First-principles data

hexagonal lanthanum oxide (P-3m1), Y-for-La substitution (Y_La), net spin 1 μB at charge +1 and 0 μB at charge 0 | HISS (remark: such values missed their lab check) | photoluminescence linewidth at 0 K for recombination of a conduction-band electron with the defect in charge state +1: 0.46 eV
amorphous InGaZnO4 quenched at 270 K/ps, In atom (bonded to 5 O at 2.04 to 2.22 Å), defect-free, quenched sample 1 | LAK on r2SCAN geometries (remark: such values missed their lab check, which had only other elements; a learned potential made the glass) | ¹¹⁵In NQCC (C_Q): -212 MHz
Si substituting for Ni at the Σ7 (321)[-111] symmetric tilt grain boundary in CsCl-type NiAl, one solute atom per 0.92 nm² | DFT (r2SCAN) (remark: not checked against measurements) | Rice-Wang change in cleavage work per impurity atom (negative when embrittling), impurity left in place on cleavage: -0.53 eV | ΔW_sep per unit area, no solute redistribution after cleavage: -0.09 J/m^2 | free surface segregation energy E_seg (bulk NiAl substitutional reference, solute not moved from its as-cleaved site, exothermic negative): -1.86 eV
P at the (11-23)[1-100] symmetric tilt grain boundary in hcp Ru, substituting for Ru 1.7 Å from the boundary plane, one solute atom per 0.83 nm² | DFT (r2SCAN) (remark: this method missed its lab check) | segregation energy relative to a substitutional site in bulk Ru (negative = favorable segregation): -1.35 eV
otherwise hydrogen-terminated Si(001) 2x1 surface, reaction SiH2CH3* + H* → SiH2* + CH4(g) (elimination from an adsorbed fragment; the group's CH3 leaves with the other site's H) at the two atoms of one dimer (Si-SiH2CH3 and Si-H), 2.36 nm² cell | rev-vdW-DF2//r2SCAN+rVV10 (remark: not checked against measurements; the path's product lies well above the lowest) | reaction energy including product desorption: 2.12 eV | ΔE_rxn (adsorbed products, before desorption): 2.02 eV | energy needed to release the adsorbed product into the gas phase: 0.10 eV
Co (P63/mmc), cleavage through a sheet of Sb on Co sites in the (0001) plane, 4.78 Sb per nm² or 1 per 4 primitive cells of the plane, neutral cell, cut between atomic planes 1.98 Å apart | DFT-PBEsol | largest local moment μ_max for a cleavage gap opened by 0.25 Å without relaxation: 1.72 Bohr magnetons | largest local moment μ_max for a cleavage gap opened by 0.45 Å without relaxation: 1.74 Bohr magnetons | largest local moment μ_max for a cleavage gap opened by 0.49 Å without relaxation: 1.75 Bohr magnetons | largest local moment μ_max for a cleavage gap opened by 0.65 Å without relaxation: 1.76 Bohr magnetons | largest local moment μ_max for a cleavage gap opened by 0.9 Å without relaxation: 1.77 Bohr magnetons | largest local moment μ_max for a cleavage gap opened by 1.4 Å without relaxation: 1.78 Bohr magnetons
Ti(OiPr)4 adsorbed on hydroxylated monoclinic HfO2(-111), with 2.3 terminal OH, 2.3 bridging OH and 2.3 H2O per nm², coverage 0.57 per nm², intact | r2SCAN+rVV10 (remark: a bond of the surface opens) | shortest adsorbate–surface Ti–O distance: 2.05 angstrom | shortest adsorbate–surface O–Hf distance: 2.21 angstrom | d_min(H···O) for O-H···O hydrogen bonds donated by the surface: 1.66 angstrom | largest change in Ti-O bond length on adsorption: 0.207 angstrom | largest change in C-O bond length on adsorption: 0.042 angstrom | largest change in C-H bond length on adsorption: -0.015 angstrom
gas-phase reaction GeH3Et → GeH2 + C2H6 | ωB97M-V//PBE0-D3(BJ) (remark: not checked against measurements) | 298 K reaction enthalpy: 124.5 kJ/mol | Gibbs free energy change of the reaction at 298 K and 1 bar: 84 kJ/mol | Gibbs free energy change of the reaction at 500 K and 1 bar: 56 kJ/mol | Gibbs free energy change of the reaction at 700 K and 1 bar: 29 kJ/mol
quartz (silica) (P3_221), F-for-O substitution (F_O) | DD-RSH-CAM (remark: this method missed its lab check) | maximum stable charge state: 1 e | lowest stable defect charge state: -1 e
amorphous In-Ga-Zn oxide (In:Ga:Zn = 3:1:2), O atom (neighbours In at 2.10 Å (which has 5 O), In at 2.19 Å (5 O), In at 2.20 Å (6 O), In at 2.22 Å (6 O)), defect-free, quenched sample 1, 1 eV broadening, energy scale calibrated to ZnO's measured peak | r2SCAN with a full core hole (remark: not checked against measurements; a learned potential made the glass) | oxygen K-edge photoabsorption cross section at peak 1 of 3: 1.16 Mb | X-ray absorption cross-section σ at the 2nd of 3 O K-edge peaks: 0.77 Mb | O K-edge XANES peak cross-section (peak 3 of 3): 0.33 Mb
clean Cu(111), reaction IMe → C5H7N2* + H* (by C-H scission; IMe = 1,3-dimethylimidazol-2-ylidene), 0.88 nm² cell, gas at 10 Pa | transition-state theory on rev-vdW-DF2//r2SCAN+rVV10 (remark: this method missed its lab check on sticking probabilities) | Arrhenius activation energy of the reaction from the adsorbed state at 250 °C: 1.00 eV | log10 k_fwd (k_fwd in s⁻¹, adsorbed reactant) at 250 °C: 2.6 | log10 of the backward rate constant (s⁻¹) at 250 °C: 5.8 | log10 of the reactive uptake coefficient at 250 °C: -1.3
a-Al2O3 slab with 7.2 surface OH per nm², reaction O-H* + Hf(NMe2)4 → O-Hf(NMe2)3* + HNMe2 (Hf(NMe2)4 = tetrakis(dimethylamido)hafnium) at a full inhibitor layer of acetylacetone (enol) (bound by Hacac + OH* → C5H7O2* + H2O; 3.6 per nm²), less one molecule per cell,, 1.11 nm² cell | optB88-vdW//r2SCAN+rVV10 (remark: not checked against measurements; one patch of a glass that a learned potential made; the separated products may be too high; the slab has a lower form) | ΔE_rxn (separated reactants → separated products): -0.54 eV
Y adatom on a free-standing 1H-MoS2 monolayer with two neighbouring V_S2 column vacancies, top and bottom S missing in each | HSE06+rVV10 on r2SCAN+rVV10 geometries (remark: the same calculation in r2SCAN+rVV10 missed its lab check; a lower state that displaces an atom of the sheet isn't counted) | E_bind at the most favourable binding site, free-atom reference, positive when bound: 6.56 eV | most favorable site energy, adatom on the perfect sheet as reference: -3.97 eV
intermediate structure in the gas-phase conversion of RhCl(CO) and SiH2Cl2 into RhH(SiHCl2)Cl(CO) by oxidative addition, triplet, with both the old and the new bonds | r2SCAN-D4//ωB97X-D3(BJ) (remark: not checked against measurements) | enthalpy minus the summed enthalpies of the isolated reactants, all at 298 K: -63.0 kJ/mol
wurtzite-type GaN with dysprosium substituted on 16.7% of the cation sites, stress-free, one quasi-random Ga40Dy8N48 cell | DFT-PBEsol (remark: the same calculation in r2SCAN+rVV10 missed its lab check) | high-frequency dielectric constant perpendicular to the c axis: 6.31 | ε∞ parallel to c: 6.45
B1 magnesium oxide, C–vacancy pair moving on the O sublattice, path: the lowest for long-range travel, charge 0 | DFT (r2SCAN) (remark: a change of spin could lower the barrier; the supercell may bias an open shell's anisotropy; not checked against measurements) | activation energy for migration under hydrostatic strain, volume change -1.5%: 4.119 eV | activation energy for migration under hydrostatic strain, volume change +1.5%: 3.842 eV | diffusion barrier with -2% equibiaxial strain applied in the (001) plane (most favourable orientation): 4.165 eV | diffusion barrier with +2% equibiaxial strain applied in the (001) plane (most favourable orientation): 3.635 eV | activation energy for migration in the most favorable orientation, uniaxially stressed along [110] to -1% strain: 4.016 eV | activation energy for migration in the most favorable orientation, uniaxially stressed along [110] to +1% strain: 3.862 eV